Simulation summary

r²SCAN predicts that InAu2FeO6 (C2/c, No. 15) has a Neel temperature of 154 K and a slowest magnon speed of 7.9 km/s.
r²SCAN gives Ag2P2O7 (C2/m) a Neel temperature of 115 K, a mean field temperature of 272 K, a Curie Weiss temperature of -157 K, a magnon bandwidth of 203 meV, a fastest magnon speed of 78 km/s and a slowest magnon speed of 16 km/s.
r²SCAN gives Tl2Ra2Cu2HgO8 (I4mm) a Neel temperature of 231 K, a mean field temperature of 398 K, a Curie Weiss temperature of -315 K, a magnon bandwidth of 490 meV and a fastest magnon speed of 140 km/s.
r2SCAN+U+rVV10 predicts that V2MgI6 (C2/m, No. 12) has a Neel temperature of 19 K, a mean field temperature of 33 K, a Curie Weiss temperature of 25 K, a magnon bandwidth of 8.5 meV, a fastest magnon speed of 1.0 km/s and a slowest magnon speed of 0.38 km/s.